Simulation summary

With r2SCAN+rVV10 with HSE06 band edges, we obtain for P6$_{3}$/mmc tungsten diselenide (0001) contacted by Fm$\bar{3}$m hafnium carbide (100) (remark: this method failed a lab check: a barrier's change between two metals on one substrate) a barrier height Φ$_{Bn}$ of 0.455 eV and a barrier height Φ$_{Bp}$ of 0.961 eV.